Simulation summary

1. trigonal Al3AuP4 (P3m1, trigonal): PET-OMat-S (machine-learned potential) K0 81 GPa
2. orthorhombic Sn3Fe6SiGe2 (Immm, orthorhombic): HSE average volume per atom 13 Å³ per atom
3. NiIn4 (Pm-3m): SOGGA average volume per atom 23 Å³ per atom
4. NbRh2Al3 (P4/mmm): LDA average volume per atom 14 Å³ per atom